compound	space group	system	functional	remark	result
SiH₂I₂/TiN(100) adsorption system with a bare substrate	-	molecularly adsorbed at 0.86 per nm²	r²SCAN+rVV10	this method missed its lab check; partly dissociated, with a bond stretched by over 18%	energy of adsorption, negative when adsorption is favorable -2.58 eV
Co(0001) (clean surface)	-	HfCl4 adsorbed on a full inhibitor layer of 3-hexyne (bound by hexyne → C6H9* + ½ H2; 3.4 per nm²), 1.47 nm² surface unit cell	r²SCAN+rVV10	not checked against measurements	molecular adsorption energy (negative if bound) -0.42 eV
electron-attachment-induced cleavage of vapor-phase HfF₃(NH₂) into neutral HfF₂(NH₂) and the atomic fluorine anion	-	-	r²SCAN-D4//ωB97X-D3(BJ)	not checked against measurements	thermodynamic energy threshold E_thr at 0 K 3.58 eV
the transition state in the aqueous cleavage of the Zn-O bond of Zn(OH)(H2O)2-OZn(OH)(H2O)2 (a cluster model of an oxide of In, Ga, Zn or Sn, such as IGZO or ITO) by acid hydrolysis with H3O⁺	-	3 further explicit waters, etchant at 1 mol/L, hydrolysis; at this point: Zn-O breaks	B3LYP-D4/C-PCM	-	Zn–O_LG distance (LG: leaving group) 2.994 angstrom; absolute value of the imaginary frequency 86 1/cm
O at the Cu(111)/Ru(0001) coincidence interface	-	0.72 nm² of interface per solute atom, supercell with 13:12 surface cells, rotation angle 16.1°, in-plane strains in Ru of -2.7% and -2.7%	PBEsol	not checked against measurements; an idealized interface, with no sites tried inside the Ru	lowest segregation energy, referenced to an interstitial site in bulk Cu (negative values favour segregation) -0.91 eV
HfO₂ with the monoclinic P21/c structure, Sr acceptors on 3.12% of the cation sublattice, O-site vacancies (1.56%) providing charge compensation	-	film constrained in plane to the (111) net of the polar phase, biaxially strained by +1%, own lowest-energy orientation, alloy modeled by one Hf₃₁SrO₆₃ SQS	r²SCAN+rVV10	-	calculated density 10.432 g/cm^3; effective polar optical phonon frequency 335 1/cm
gaseous Co(SiH3)2(CO)2(NO)	-	-	ωB97X-D3(BJ)	spin-contaminated	dipole moment μ 0.35 D
amorphous In-Ga-Zn-O (In:Ga:Zn = 3:1:1)	-	In atom (bonded to 5 O; 3.81 Å from the defect) at an O vacancy (charge +2; the missing O was bonded to 2 In, 1 Ga and 1 Zn; nearest metals Zn at 2.1 Å, In at 2.4 Å, Ga at 2.5 Å, In at 2.7 Å and Zn at 3.3 Å)	LAK on r²SCAN geometries	such values missed their lab check, which had only other elements; a learned potential made the glass; includes a lasting rearrangement of the glass	QCC C_Q for In-115 149 MHz
tetragonal GeO₂	-	N-on-O substitution (N_O), charge +2, spin 1/2, about C1 symmetry, nucleus: O with 3 Ge at 1.86 to 1.90 Å, 2.49 Å from the atom with the most spin	r²SCAN on HSE06 geometries	this charge is never the stable one; in a test radical the isotropic part was over 25% off the all-electron value	Fermi contact hyperfine coupling a_iso of ¹⁷O -2.09 MHz; uniaxial hyperfine constant b of the oxygen-17 nucleus (A∥ = a + 2b) -2.95 MHz
H-transfer step from adsorbed CH₃CC to the Ru(0001) surface, CH₃CC* → CH₂CC* + H*	-	-	optB88-vdW//rev-vdW-DF2	not checked against measurements	energy of reaction with all species adsorbed separately 0.20 eV
cubic Y₂O₃	-	Si-on-O substitution (Si_O)	r²SCAN with HSE06 band edges	an unsure finite-size correction; such peaks were too low in GaN	Eem (radiative h⁺ capture, initial charge +3) 2.28 eV
SiH3(NMe2) adsorbed on amorphous Si2N2O with 1.7 NH2, 3.4 OH and 3.4 NH per nm²	-	molecularly adsorbed at 0.85 per nm²	HSE06-D3//r²SCAN+rVV10	not checked against measurements; one small patch, and a learned potential made the glass; the surface is metastable, as it has a lower form	energy of adsorption, negative when adsorption is favorable -0.68 eV
aqueous [Zr(C2H4NO2)(OH)3(H2O)]	-	distorted octahedral, singlet, ligand bound by 1 amine N and 1 carboxyl O; ligand, in any protonation state: glycinate	ωB97M-V/SMD//B3LYP-D4 with no outer waters	-	WBI of the Zr–O bond to the ligand's carboxyl group 0.47; Wiberg bond order of the Zr–N(amine) bond 0.31; lowest Zr–OH Wiberg bond index 0.85; maximum zirconium–hydroxide bond order (Wiberg) 0.89; WBI for the Zr–O_water bond 0.25
the reaction Ti(CH3CH(CH3)O)2* + H* → Ti(CH3CH(CH3)O)* + CH3CH(CH3)OH* on Al-terminated γ-TiAl(110)	-	-	rev-vdW-DF2	this method missed its lab check; the saddle is only one stage's, and another may be higher; DFT didn't follow the whole path	energy barrier measured from the isolated adsorbed reactants 2.38 eV
TiB	Pnma	(010)-oriented single crystal, current in the (010) plane at 90° to [001], completely diffuse boundary scattering at the surfaces	r²SCAN + a Boltzmann size-effect model	not checked against measurements; its bulk resistivity comes from a calculation that missed its lab check	film resistivity ρ at t = 5 nm, T = 295 K 51.6 μΩ cm; film resistivity ρ at t = 10 nm, T = 295 K 38.5 μΩ cm; film resistivity ρ at t = 20 nm, T = 295 K 31.7 μΩ cm
aqueous reaction in which the HO₂⁻ anion oxidizes the germanium–silicon bond of the SiGe model cluster GeH(SiH₃)(OH)-SiH₃	-	3 more waters included explicitly, 1 mol dm⁻³ etchant, oxidation proceeds stepwise	ωB97M-V/SMD//B3LYP-D4	this method missed its lab check	electronic energy of the reactant complex relative to the isolated reactants -33.6 kJ mol⁻¹; electronic energy of the intermediate relative to the separated reactants (with the bond whole) -57.6 kJ/mol; electronic energy of the second transition state relative to the separated reactants (Ge-O forms, Ge-Si breaks and O-O breaks) -27.0 kJ/mol; ΔE_elec of the product complex vs. separated reactants -515.2 kJ mol⁻¹
Al₂O₃-covered GaN(0001)	-	O atom (bonded to 3 Al at 1.72 to 1.85 Å; 4.4 Å from the defect's centre; 5.1 Å into the amorphous Al2O3 from the interface at the Ga face (0001) of GaN) at an O vacancy (charge +2; 3.6 Å into the amorphous Al2O3 from the interface at the Ga face (0001) of GaN) in a stack	PBEsol ΔSCF on HSE06 geometries	atoms' shifts narrowly missed their lab check; one small model of the interface; the glass has partly ordered; includes a wider rearrangement of the stack	O 1s XPS peak shift toward higher binding energy from the average position inside the amorphous Al₂O₃ before the defect is introduced 0.10 eV; initial-state part of ΔEB(O 1s) w.r.t. the mean EB of interior sites in amorphous Al₂O₃ with the defect absent 0.02 eV; total minus initial-state O 1s BE shift, both measured from the mean line inside the amorphous Al₂O₃ with the defect absent 0.08 eV
Ir_Ni in a-Ni₅₀Zr₅₀	-	averaged over the different sites	PBEsol on r²SCAN geometries	not checked against measurements; a learned potential made the glass; only 2 sites gave a value	substitutional defect formation energy (bulk Ir and bulk Ni reservoirs) -0.87 eV
wurtzite GaN	P63mc	Sn on Ga's site next to a vacancy of Ga, charge -1, spin 1/2, about C1 symmetry, nucleus: Ga with 4 N at 1.92 to 1.95 Å, 1.93 Å from the atom with the most spin	r²SCAN on HSE06 geometries	the isotropic part lacks core polarization; in a test radical the isotropic part was over 25% off the all-electron value	⁶⁹Ga isotropic hyperfine coupling -99.2 MHz; dipolar hyperfine coupling T(⁶⁹Ga) (A∥ = A_iso + 2T) 3.01 MHz
amorphous SiO2 with 4.1 OH per nm²	-	reaction MoF6 → MoF5* + F* at a full inhibitor layer of ethanol (bound by EtOH + OH* → C2H5O* + H2O; 3.4 per nm²), less one molecule per cell,, 1.45 nm² cell	optB88-vdW//r²SCAN+rVV10	not checked against measurements; a product has no bond to the surface, and might desorb; one patch of a glass that a learned potential made; the slab has a lower form	reaction energy before product desorption, relative to the separated reactants -0.90 eV
α-In₂Se₃ homobilayer (both tetrahedrally coordinated sides at the interface) switching from AcBbA BcCaB to AcBbA CaAbC by interlayer sliding	-	with +4% biaxial strain applied, stacking notation starts at the bottom, capitals mark anions	optB86b-vdW	not checked against measurements; sensitive to the choice of valence shells	interlayer binding energy Eb 18.94 meV/Å²; peak interlayer shear stress τ_max 383 MPa
interstitially incorporated Si in amorphous Ti₃₈B₂₅N₃₇	-	starting positions at the largest voids, after relaxation, mean over sites	r2SCAN	a learned potential made the glass	Bader effective charge of Si at its stable site, positive for electron loss 1.94 e; volume assigned to silicon at rest by Bader partitioning of the charge density 8.2 Å³; Si magnetic moment at the energy minimum 0.0 μ_B; distance from Si to its nearest neighbor at rest 1.75 angstrom
elementary step AlH(CH₃)Br* + * → AlHBr* + CH₃* on Al-terminated Al₃Ti(110)	-	-	rev-vdW-DF2	this method missed its lab check; the saddle is mainly another motion than the bond's breaking	intrinsic activation energy of the surface step, from the adsorbed reactant 0.49 eV; ETS relative to the gas-phase reactant -1.35 eV
(001) surface of MnP-type NiSi with one N atom per periodic cell adsorbed on its terminating Si plane	-	(Ni) subsurface layer 0.59 Å below the top layer as cut, in-plane cell area 103 Å²	PBEsol + Boltzmann transport	the same calculation in r2SCAN missed its lab check on pure metals; the bare face reconstructs in this cell	surface diffuseness 1 − p (0 = fully specular) 0.702; thickness-normalized surface resistivity contribution, Δρ·t per surface, thick film, current-direction average 12.18 μΩ cm nm; dρ/d(1/t) per surface in the thick-film limit, J ∥ [010] 17.47 μΩ cm nm; dρ/d(1/t) per surface in the thick-film limit, J ∥ [100] 6.86 μΩ cm nm; diffuse-scattering cross-section of a single defect 28.9 Å²; Δ(ρt)/nd with nd in nm⁻² (clean surface as reference) 5.02 μΩ cm nm
elementary step Mo(NH₂)F₃* → Mo(NH)F₃* + H* on β-Mo₂N(001) (Mo/N termination)	-	-	RPBE//rev-vdW-DF2	the program warned about an electronic state	intrinsic activation energy of the surface step, from the adsorbed reactant 1.23 eV
amorphous In-Ga-Zn-O (In:Ga:Zn = 1:3:2)	-	Ga atom (bonded to 5 O; to 6 O without the defect; 2.22 Å from the defect) at an O vacancy holding one H (charge -1; as H on metal; the missing O was bonded to 2 Ga and 1 Zn; nearest metals Zn at 1.2 Å, Ga at 1.8 Å, Ga at 2.2 Å, Zn at 3.1 Å and Zn at 3.6 Å)	r2SCAN	not checked against measurements; a learned potential made the glass; metals trap two of the electrons, and in HSE06 such forms are almost never as stable as charge +1; includes a lasting rearrangement of the glass; without the cell's charged background, about 0.2 eV higher per unit of positive charge; with the core hole its sign may differ	initial-state Ga 1s binding energy relative to the average for gallium in the defect-free film -0.02 eV; initial-state ΔBE(Ga 1s) vs. the same atom without the defect -0.06 eV
reduced-density amorphous InGaZnO₄ (ρ = 4.75 g cm⁻³)	-	O atom (bonded to 2 In, 1 Ga and 1 Zn; 3.91 Å from the defect) at interstitial H (charge +1; as a hydroxyl; nearest metals In at 2.6 Å, In at 2.6 Å, In at 3.0 Å, Ga at 3.0 Å and Zn at 3.3 Å)	r2SCAN	not checked against measurements; a learned potential made the glass; without the cell's charged background, about 0.2 eV higher per unit of positive charge; with the core hole its sign may differ	initial-state O 1s binding energy relative to the average for oxygen in the defect-free film 0.25 eV; initial-state ΔBE(O 1s) vs. the same atom without the defect 0.35 eV
zinc-blende GaP	F-43m	interstitial F, charge -1	PBEsol	-	on-site IFC of F (isotropic) 4.3 eV/Å²
adsorbate-free W(110) surface	-	ordered monolayer of the sulfonic acid C8H18O3S (R-SO3H → RSO3* + ½ H2, R = octyl), 4.72 molecules/nm², 1 per cell	rev-vdW-DF2	this kind of calculation missed its lab check; such tilts were far too large	θ_tilt of the chains (vs surface normal) 35 deg
AlN:Sc (29.2 cat%), layered hexagonal structure with the layers fixed flat	-	no applied stress, one SQS realization with cell contents Al₃₄Sc₁₄N₄₈	HSE06 on r²SCAN+rVV10 geometries	not checked against measurements	relative energy with respect to the wurtzite phase 94.8 meV per formula unit
monoclinic ZrO₂	-	vacancy–H complex (V_O–Hᵢ), q = -1, 4-coordinate O site, point group C1	PBEsol at r²SCAN's lattice	the structure may be metastable in r2SCAN	shortest H–Zr bond length at the defect (72-site supercell, single k-point) 2.023 angstrom
HfZrO4	P-1	Bi on Hf's site, an ordered alloy	r²SCAN with HSE06 band edges	this method missed its lab check on levels	zero-phonon line for electron capture in charge state +1 3.42 eV; dFC (electron capture, initial charge state +1) 0.95 eV; mean phonon energy Eph for capture of an electron by the +1 charge state 77 meV; lower limit of the Huang-Rhys parameter for electron capture at q = +1 12.4; classical barrier height Eb for radiationless electron capture at defect charge +1 1.60 eV; FWHM at 300 K of the luminescence from electron capture by a centre of charge +1 0.67 eV